Simulation summary

We ran HSE06 on interstitial Br in α-Al2O3 (R-3c) (in the lowest form on its migration path) (remark: not checked against measurements) and found that its lowest principal value of the elastic dipole tensor for q = -1, EF = E_VBM (positive = expansive) is 27.7 eV, its P2 (principal elastic dipole components ordered P1 ≤ P2 ≤ P3, positive = expansive), q = -1, EF = E_VBM is 45.4 eV and its highest principal component of the elastic dipole tensor, P_max (charge state -1, Fermi level at the valence band maximum, positive for expansion of the host) is 61.2 eV.

We ran r²SCAN+rVV10 on the reaction Si-N + HF → Si-F + H-N of one molecule with one Si-N bond in Si₂N₂O in non-crystalline form (at one 1.75 Å bond picked as typical, with the attacked Si bonded to 2 O and 2 N, and the leaving N to 3 Si at angles of 131° and 132° to the bond) (remark: this method missed its lab check on reaction energies; a learned potential made the glass) and found that its ΔG of reaction at 25 °C, 1 bar per gas is 0.44 eV, its ΔG of reaction at 400 °C, 1 bar per gas is 1.03 eV and its ΔG of reaction at 900 °C, 1 bar per gas is 1.80 eV.

We ran PBEsol at r²SCAN's lattice on the complex formed by N on a lattice site and interstitial O (N_{Si}–Oᵢ) in diamond cubic elemental silicon (#227) (charge +1, Cs symmetry) and found that its ⟨d(O–Si)⟩ (defect O, 2 neighbors, 64-site cell, 1 k-point) is 1.640 Å and its ⟨d(N–Si)⟩ (defect N, 2 neighbors, 64-site cell, 1 k-point) is 1.947 Å.

When the reaction MoCl5 → MoCl4* + Cl* at a full inhibitor layer of acetylacetone (enol) (bound by Hacac + OH* → C5H7O2* + H2O; 3.0 per nm²) on hydroxylated monoclinic ZrO2(-111), with 4.5 bridging OH per nm² (1.33 nm² cell, gas at 10 Pa) is calculated with transition-state theory on HSE06-D3(BJ)//r²SCAN+rVV10 (remark: not checked against measurements; an unconfirmed saddle; the adsorbed precursor is ionized, so this holds only at about one per cell; with estimated vibrations), the log k (base 10, k in s⁻¹) for the surface reaction from the adsorbed state at 400 °C is 8.3.

We ran HSE06 on an O vacancy with added F near the interface of SiO2 on Si0.75Ge0.25(001) strained to Si (1.8 Å into the amorphous SiO2 from interface 1) (remark: one site in one model; shallow levels aren't counted; its depth differs with its charge) and found that its preferred charge state in the p-type limit (Fermi level at the Si₀.₇₅Ge₀.₂₅ VBM) is 1 e and its charge state with the lowest formation energy for EF at the CBM of Si₀.₇₅Ge₀.₂₅ is -1 e.

We ran rev-vdW-DF2 on Ru(acac)3 adsorbed on Ru(0001), with a quarter layer of O in hcp hollows (2×2) (coverage 0.57 per nm², intact) (remark: not checked against measurements; partly dissociated, with a bond stretched by over 18%) and found that its E_ads (negative for stable adsorption) is -1.93 eV.

We ran ωB97M-V/SMD//B3LYP-D4 with no outer waters on the aqueous conversion of [Zn(C3H5O3)(H2O)5]⁺ (octahedral, singlet, ligand bound by 1 carboxyl O, protonated at alcohol O) to [Zn(C3H5O3)(H2O)4]⁺ (octahedral, singlet, ligand bound by 1 alcohol OH and 1 carboxyl O, protonated at coordinated alcohol O) (balanced by liquid water; ligand, in any protonation state: L-lactate) (remark: not checked against measurements) and found that its ΔG° at 25 °C is -9.4 kJ/mol.

When the Fe–Hf pair (neutral atoms, isolated) (lowest electronic state found, spin-unrestricted) is calculated with scalar-relativistic r²SCAN, the 2M_S at R = 0.35 Å is 4, the 2M_S at R = 0.4 Å is 4, the 2M_S at R = 0.45 Å is 2, the 2M_S at R = 0.5 Å is 2, the 2M_S at R = 0.6 Å is 2 and the 2M_S at R = 0.7 Å is 2.